Simulation summary

Calculations on the lithium nickel silicide LiNi6Si6 (No. 191) with r²SCAN yield a mean Bader basin volume (Li) of 3.3 Å³, a mean Bader basin volume (Ni) of 11.6 Å³ and a mean Bader basin volume (Si) of 13.3 Å³. Calculations on the calcium iron nitride Ca9Fe2N8 (No. 12) with r²SCAN yield a mean Bader basin volume (Ca) of 14.5 Å³, a mean Bader basin volume (Fe) of 14.6 Å³ and a mean Bader basin volume (N) of 19.3 Å³. With r²SCAN, we obtain for the zirconium iridium silicide ZrIr2Si2 (No. 139) a mean Bader basin volume (Zr) of 14.1 Å³, a mean Bader basin volume (Ir) of 20.5 Å³ and a mean Bader basin volume (Si) of 11.1 Å³. With r²SCAN, we obtain for the uranium ruthenium carbide U2RuC2 (No. 139) a mean Bader basin volume (U) of 17.0 Å³, a mean Bader basin volume (Ru) of 18.4 Å³ and a mean Bader basin volume (C) of 11.0 Å³. With r²SCAN, we obtain for the calcium niobium oxide CaNbO3 (No. 62) a mean Bader basin volume (Ca) of 11.8 Å³, a mean Bader basin volume (Nb) of 10.0 Å³ and a mean Bader basin volume (O) of 13.1 Å³. With r²SCAN, we obtain for Li2PbSiSe4 (Cm) a mean Bader basin volume (Li) of 4.0 Å³, a mean Bader basin volume (Pb) of 26.9 Å³, a mean Bader basin volume (Si) of 8.0 Å³ and a mean Bader basin volume (Se) of 36.7 Å³. With r2SCAN+rVV10, we obtain for C8H24La2O20P4 (P-1) a mean Bader basin volume (La) of 18.3 Å³, a mean Bader basin volume (H) of 2.9 Å³, a mean Bader basin volume (C) of 11.1 Å³, a mean Bader basin volume (P) of 3.4 Å³ and a mean Bader basin volume (O) of 17.3 Å³. With r²SCAN, we obtain for intermetallic MnPd5In2 (No. 69) a mean Bader basin volume (Mn) of 11.9 Å³, a mean Bader basin volume (Pd) of 17.3 Å³ and a mean Bader basin volume (In) of 15.4 Å³.